Simulation summary

CaSn2S3 (space group I4/mmm, No. 139) by vdW-DF3-opt2 (remark: without LO-TO splitting) -> top zone-centre optical mode 220 cm⁻¹